Computed values

We ran DFT (r2SCAN) on Co2GaIr2Mn2Si in P-4m2 (remark: metallic, and in good metals electrons carry most of the heat) and found that its Pugh ratio (K/G) is 2.35, its longitudinal wave speed c_L is 5.45 km/s, its transverse acoustic velocity is 2.84 km/s, its mean acoustic wave velocity is 3.18 km/s, its Debye temperature (Θ_D) is 407 K and its κ_ph,min is 1.1 W/m-K.

When BaMg(CO3)2 in R-3m is calculated with DFT (r2SCAN), the Pugh ratio (K/G) is 2.21, the longitudinal wave speed c_L is 5.82 km/s, the transverse acoustic velocity is 3.09 km/s, the mean acoustic wave velocity is 3.45 km/s, the Debye temperature (Θ_D) is 448 K and the κ_ph,min is 1.3 W/m-K.